{"formula": "clean (111) surface of iridium", "case": "Ru atom (in C7H9Ru; bonded to 5 C, and to 4 Ir of the surface) of the adsorbed product of the step Ru(EtCp)2 → Ru(EtCp)* + EtCp*, coverage 0.98 per nm²", "xc": "PBEsol ΔSCF on r2SCAN+rVV10 geometries", "remark": "its lab check passed, but had no case like this; its calibration, in a metal, may not carry over; the product may have lower forms; less sure for a transition metal in a compound", "Ru 3d5/2 BE (vs. EF, one-point calibration to experiment) [eV]": 279.65}
{"formula": "Sb-doped ZnTe (F-43m, 5.6×10²⁰ cm⁻³, 3.12% of Te sites substituted)", "case": "periodic array of neutral dopants, at the undoped r2SCAN+rVV10 lattice, no spin-orbit coupling", "xc": "LAK on r2SCAN geometries", "remark": "not checked against measurements", "root-mean-square matrix element for hole scattering by dopants, multiplied by the cell volume, at wavevector transfer 0.52 Å⁻¹ and 0.21 eV from the band edge [eV Å³]": 130}
{"formula": "CuAl2", "sg": "I4/mcm", "case": "S at a vacancy of Al near Al on Cu's site", "xc": "PBEsol + defect scattering theory", "remark": "not checked against measurements", "Δρ0,avg/c in the dilute limit [μΩ cm per at.%]": 12.2}
{"formula": "oxidation reaction of Ge(SiH3)2(OH)-SiH3 (cluster representation of SiGe) at its Ge–Si bond with the aqueous H2O2/F⁻ system", "case": "3 further explicit waters, etchant at 1 mol/L, its parts already together, multistep oxidation", "xc": "ωB97M-V/SMD//B3LYP-D4", "remark": "this method missed its lab check; no saddle was found, so a constrained structure stands in for it", "ΔG of TS2 vs. separated reactants (Ge–Si cleavage, 25 °C) [kJ/mol]": 28.7, "relative Gibbs energy of TS3 at 25 °C (Si-O bond formation and H transfer, separated reactants = 0) [kJ/mol]": 26.4}
{"formula": "OH-terminated α-cristobalite SiO2(101) with 4.9 single Si-OH groups per nm²", "case": "band of the rock of CH3 bonded to Si (the highest in wavenumber of 3 such; 3 modes per cell) at the reacting site before the step O-SiMe3* + SiH2(NEt2)2 → O-SiH2(NEt2)* + SiMe3(NEt2) (earlier: SiMe3(NMe2) binds at O-H and loses NMe2 as HNMe2), 1.6 nm² cell", "xc": "PBEsol", "remark": "not checked against measurements; rough, from few k-points", "in-plane IR intensity per cell (x + y) [km/mol]": 380}
{"formula": "m-ZrO2", "case": "Cl dopant on an O site next to a N dopant on an O site, charge +1, spin 1/2, on the O site with 3 Zr at a mean 2.09 Å and the O site with 3 Zr at a mean 2.09 Å, about C1 symmetry, nucleus: O with 3 Zr at 2.04 to 2.22 Å, 2.77 Å from the atom with the most spin", "xc": "PBEsol on HSE06 geometries", "remark": "this charge is never the stable one", "isotropic hyperfine parameter a for ¹⁷O [MHz]": -8.72, "anisotropic part b of the ¹⁷O hyperfine interaction (A∥ = a_iso + 2b) [MHz]": -6.97, "¹⁷O CQ [MHz]": -0.71, "spin-up minus spin-down electron count in the atom's Voronoi cell [electrons]": 0.045}
{"formula": "In-Ga-O in the amorphous phase (In:Ga at. ratio 1:2)", "case": "Ga atom (bonded to 5 O; 2.36 Å from the defect) at interstitial H (charge -1; as a hydroxyl; nearest metals Ga at 2.4 Å, Ga at 2.6 Å, In at 2.6 Å, Ga at 2.7 Å and In at 3.0 Å)", "xc": "LAK on r2SCAN geometries", "remark": "such values missed their lab check; a learned potential made the glass; metals trap two of the electrons, and in HSE06 such forms are almost never as stable as charge +1", "⁷¹Ga C_Q [MHz]": 10.9}
{"formula": "2H-WSe2", "sg": "P6_3/mmc", "case": "Ta dopant on a W site next to H in an interstitial position, 2H polytype, at the measured lattice, charge 0, C2v symmetry, atom: the defect's H, with 2 W and 1 Ta as neighbours", "xc": "r²SCAN", "on-site IFC along the stiffest principal axis (rest of the lattice fixed) [eV/Å²]": 7.34, "middle eigenvalue of the on-site force-constant matrix with all other atoms held fixed [eV/Å²]": 6.90, "on-site force constant along the softest direction (all other atoms fixed) [eV/Å²]": 2.46, "decrease in harmonic zero-point energy on replacing hydrogen with deuterium [meV]": 65}